{"compound": "(010) Be₂ZnSe₃ surface", "space_group": "Cc, no. 9", "system": "5.6 Å thin film", "method": "GW (G0W0 from PBEsol)", "calculated energy gap [eV]": 3.90}
{"compound": "YSc2Al", "space_group": "P4/mmm", "system": "La substituting for Y, 1 in 8", "method": "DFT-r2SCAN", "a [Å]": 4.559, "lattice parameter c [Å]": 4.572, "average nearest-neighbor distance at the 12-coordinate dopant site [Å]": 3.240, "atomic volume change ΔΩ/Ω_0 [%]": 0.710}
{"compound": "B2NAs", "space_group": "C2", "system": "sheet, 1 layer", "method": "r2SCAN+D3(BJ)", "energy of cleavage [J/m2]": 0.08}
{"compound": "(101) V₃Mo₂Ru surface", "space_group": "P4/mmm, no. 123", "system": "11.4 Å thin film", "method": "optB88-vdW", "density of states within about 0.2 eV of the Fermi energy [states/eV per atom]": 0.823}
{"compound": "La₃PdSn₃Ge₂", "space_group": "P31m, no. 157", "system": "neutral Pd on the Ge site, 27-atom supercell, elemental reference states", "method": "PET-OMAD-S (machine-learned potential)", "E_f [eV]": -1.07}
{"compound": "MgCdZn₄S₆", "space_group": "R3m, no. 160", "system": "neutral Zn on the Cd site, 48-atom simulation cell", "method": "DFT-r2SCAN", "mean radial displacement of the defect's first coordination shell (positive outward) [Å]": -0.154, "largest host-atom relaxation distance [Å]": 0.203}
{"compound": "(112̄0) Y₂NiZnO₆ surface", "space_group": "R3̄, no. 148", "system": "10.9 Å thin film", "method": "DFT (LDA)", "remark": "doubtful: it includes the strain energy of another functional's geometry", "surface formation energy [J/m2]": 1.53}
{"compound": "TaPt8", "space_group": "I4/mmm", "method": "DFT-PBEsol", "density of states within about 0.2 eV of the Fermi energy [states/eV per atom]": 0.855}